First-principles data

PBE predicts that GeHfO8SiW [P-1] (remark: doubtful: it includes the strain energy of another functional's geometry) has an energy of formation of -2.28 eV per atom.